formula & case & functional & remark & result \\
\hline
a free-standing (100) film of 3 cation layers cut from monoclinic (P21/c) HfO2 & bare & r2SCAN+rVV10 & not checked against measurements; it may have no barrier to the lower form; only metastable; the k-mesh can miss a band edge & electron affinity (from the bulk band edge, face with the higher vacuum level) 3.53 eV; electron affinity (from the bulk band edge, face with the lower vacuum level) 2.39 eV \\
a free-standing (100) film of 6 cation layers cut from monoclinic (P21/c) Hf0.5Zr0.5O2 & Hf and Zr in alternate planes, with 2 H2O taken up on each face per 27 Å² cell & r2SCAN+rVV10 & not checked against measurements; sensitive to the arrangement of H; the k-mesh can miss a band edge & electron affinity (from the bulk band edge, mean of both faces) 2.49 eV \\
freestanding ZrO₂ membrane with (001) faces and 8 cation layers, derived from the monoclinic P21/c polymorph & with 2 × (O replaced by 2 F) on each face per 27 Å² cell & r2SCAN+rVV10 & not checked against measurements; the k-mesh can miss a band edge & electron affinity (from the bulk band edge, mean of both faces) 5.20 eV \\